Simulation summary

With LAK on r2SCAN geometries, we obtain for an O atom (bonded to 1 In and 4 Zn; 3.02 Å from the defect) at an O vacancy (charge 0; the missing O was bonded to 2 In and 2 Zn; nearest metals Zn at 1.5 Å, In at 1.9 Å, In at 2.4 Å, Zn at 2.6 Å and Zn at 3.0 Å) in amorphous indium zinc oxide with an atomic In:Zn ratio of 1:3 (remark: such values missed their lab check; a learned potential made the glass; it may ionize in a larger cell; includes a lasting rearrangement of the glass; the sign means little, as η is near 1) an oxygen-17 quadrupolar coupling C_Q of -3.32 MHz.
With r2SCAN + defect scattering theory, we obtain for a substitutional titanium atom in Ag (metallic silver) [Fm-3m, #225] (remark: it's magnetic in only some functionals) a Δρ0/c in the dilute limit of 8.34 μΩ cm per at.%.
Calculations on the gas-phase reaction GaH2(NEtMe) → GaH + HNEtMe with transition-state theory on ωB97M(2)//PBE0-D3(BJ) (remark: not checked against measurements) yield a log10 of the high-pressure-limit rate constant in s⁻¹ at 200 °C of -15.0, a log10 of the high-pressure-limit rate constant in s⁻¹ at 300 °C of -10.1 and a log10 of the high-pressure-limit rate constant in s⁻¹ at 400 °C of -6.6.
Calculations on a shorted metal-ferroelectric-metal structure of Pca2_1 HfO₂(111) with N-terminated MoN(0001) as top and bottom electrodes (MFM stack with abrupt interfaces, single-domain FE of 6 cation layers, NiAs-type MoN strained to the FE lattice, P counted from nonpolar cubic fluorite) with r2SCAN+rVV10 (remark: not checked against measurements; the electrode is strained by up to 5.9%; an electrode reconstructed) yield a zero-field out-of-plane polarisation of the structure at the film centre, referenced to the cubic fluorite phase of 27.9 μC/cm², a displacement field D in the middle of the film of 27.1 μC/cm² and an out-of-plane strain at the film center relative to bulk with the same in-plane lattice parameters of 0.1 %.
Calculations on the reaction SiMe3Cl → C3H8ClSi* + H* (by C-H scission; SiMe3Cl = chlorotrimethylsilane) on clean Ru(0001) surface (1.01 nm² periodic slab model) with rev-vdW-DF2//r2SCAN+rVV10 (remark: r2SCAN+rVV10 missed its lab check on barriers) yield an energy barrier with respect to the adsorbed state of 0.60 eV and an ETS − E(separated reactants) of -0.08 eV.
Calculations on the decomposition of surface-bound CH₃CH₂OH to surface-bound CH₂CH₂OH and H on Rh(111) with 6.0 coadsorbed Cl atoms per nm² (periodic surface cell of 1.01 square nanometres) with rev-vdW-DF2 (remark: this method missed its lab check on clean surfaces' barriers; any barrier to entering the layer is left out) yield a saddle-point energy with respect to the gaseous reactant of 0.00 eV.
With optB88-vdW//rev-vdW-DF2, we obtain for the reaction SiCl2* → SiCl* + Cl* on Ni/Si-terminated NiSi(111) precovered with 3.5 Cl per nm² (periodic surface cell of 1.16 square nanometres) (remark: not checked against measurements) an energy change of the surface reaction, each species adsorbed on its own of -0.57 eV.
With optB88-vdW//r2SCAN+rVV10, we obtain for an inhibitor layer of acetic acid (bound by AcOH → C2H3O* + O* + ½ H2) on bare Mo(110) (1.54 nm² cell) (remark: r2SCAN+rVV10 missed its lab check on layers' densities and losses; the first product reacted further) an incremental reaction energy per molecule from 0 to 0.7 molecules per nm² of -3.73 eV, an incremental reaction energy per molecule from 0.7 to 1.3 molecules per nm² of -3.70 eV, an incremental reaction energy per molecule from 1.3 to 2 molecules per nm² of -3.63 eV, an incremental reaction energy per molecule from 2 to 2.6 molecules per nm² of -3.14 eV, an incremental reaction energy per molecule from 2.6 to 3.3 molecules per nm² of -2.78 eV and an incremental reaction energy per molecule from 3.3 to 3.9 molecules per nm² of -2.53 eV.
Calculations on an extra Na atom in porous OSG (SiCOH) with CH3:Si = 2:3 (q = 0, mean over supercells) with r2SCAN (remark: the glass is a bond-switching model) yield a Q_Bader(Na) at the saddle point of the migration path of 0.23 e, a M_tot (migration transition state) of 1 μ_B, a d_min(Na–X), X = any atom, migration saddle point of 3.06 Å and an E_strain of the glass (transition state of migration) of 0.02 eV.
Calculations on In-doped rutile TiO₂ with 1 In replacing Ti and 1 interstitial H per 8 formula units (space group P1, lowest-energy configuration sampled, fully relaxed at zero pressure, a ≤ b in the parent rutile frame) with PBEsol (remark: not checked against measurements) yield a lattice parameter a of 4.594 Å, a b lattice parameter of 4.722 Å, a lattice parameter c of 2.991 Å, a Vf.u. of 32.43 Å3 and a maximum lattice angle deviation from 90° of 1.6 °.
With LAK on r2SCAN geometries, we obtain for an O atom (bonded to 3 Zn; 3.23 Å from the defect) at interstitial H (charge -1; as H on metal; nearest metals Ga at 1.6 Å, Zn at 1.9 Å, Zn at 2.6 Å, Ga at 2.7 Å and Ga at 3.1 Å) in amorphous In-Ga-Zn-O (In:Ga:Zn = 1:3:6) (remark: such values missed their lab check; a learned potential made the glass; usually not the lowest form at this charge) an oxygen-17 quadrupolar coupling C_Q of 4.33 MHz.
Calculations on an O atom (bonded to 2 Ga and 1 Zn at 1.81 to 2.02 Å) in amorphous In-Ga-Zn-O (In:Ga:Zn = 1:1:2) (pristine, quenched model 2) with LAK on r2SCAN geometries (remark: such values missed their lab check; a learned potential made the glass) yield an oxygen-17 quadrupolar coupling C_Q of 4.84 MHz.